Simulation summary

compound	system	functional	remark	result
Sc–N bond breaking in ScF2(H2O)-NHSc(OH)2(H2O) (ScN model cluster) by H2O2(aq) with its O–O bond retained	3 further explicit waters, etchant at 1 mol/L, a path on which the metal first binds the new group	ωB97M-V/SMD//B3LYP-D4	this method missed its lab check; includes the metal's uptake of water; the metal may hold too few waters; forms with a further bridge, which can be much lower, were left out	G_rel of the reactant complex (RC) at 25 °C, with the infinitely separated reactants set to zero -78.4 kJ/mol; ΔG_TS1 referenced to the separate reactants (Sc–O bond making and H transfer, T = 25 °C) -52.2 kJ/mol; relative free energy of the pre-cleavage intermediate carrying a new non-aqua ligand on the metal (25 °C, sum of isolated reactants set to zero) -95.1 kJ/mol; Gibbs energy of the Sc–N cleavage/H-transfer transition state TS2 at 25 °C relative to the reactants at infinite separation -45.8 kJ/mol; ΔG of the product complex vs. separated reactants (25 °C) -155.6 kJ/mol
cleavage of the Si–N bond in the silicon nitride model cluster Si(NH2)F2-N(SiH3)2 by aqueous OH⁻ in the presence of N(CH3)4⁺	3 further explicit waters, etchant at 1 mol/L, its parts already together, associative path	LC-ωPBE-D3(BJ)/SMD//B3LYP-D4	this method missed its lab check	G_rel of the reactant complex (RC) at 25 °C, with the infinitely separated reactants set to zero 27.1 kJ/mol; ΔG_TS1 referenced to the separate reactants (Si–O bond making and H transfer, T = 25 °C) 43.9 kJ/mol; Gibbs free energy of the first intermediate (adduct) relative to the separated reactants at 25 °C -52.5 kJ/mol; Gibbs free energy of TS2 (Si–O bond formation and 2 H transfers) relative to the separated reactants at 25 °C 12.7 kJ/mol; G_rel of intermediate 2 (adduct, 25 °C, reference: reactants at infinite separation) -54.3 kJ/mol; relative Gibbs energy of intermediate 3 (adduct, 25 °C, separated reactants = 0) -4.4 kJ/mol